Simulation summary

(10-10) 180° domain wall in wurtzite Al<sub>0.083</sub>Ga<sub>0.917</sub>N, inversion boundary IDB* with zigzag structure, one sample of random alloy disorder on 216 sites | r²SCAN+rVV10 (remark: not checked against measurements) | domain wall formation energy (DWE) 341 mJ/m² | mean barrier for uniform one-step translation of the domain wall without kinks or nuclei 573 mJ/m²
hydrogenated a-SiCN containing 39 atom % H (Si<sub>36</sub>N<sub>22</sub>C<sub>28</sub>H<sub>54</sub> supercell), reaction Si-CH3 + H2 → Si-H + CH4 of one molecule with one Si-CH3 bond, single site chosen for a low-energy product: bond length 1.85 Å, Si under attack with 2 N and 2 C neighbors, departing C with 3 H and 1 Si neighbors and angles to the bond of 108°, 110° and 114° | transition-state theory on r²SCAN+rVV10 (remark: not checked against measurements; the glass is a bond-switching model; other bonds change too; may be several orders of magnitude too high; no tunnelling or back reaction) | decadic logarithm of the rate coefficient in s⁻¹ for a molecule in the site neighbouring the bond at 25 °C -37.6 | base-10 logarithm of the per-bond reaction rate in s⁻¹ under equilibrium with the gas phase (p = 1 bar, T = 25 °C) -41.9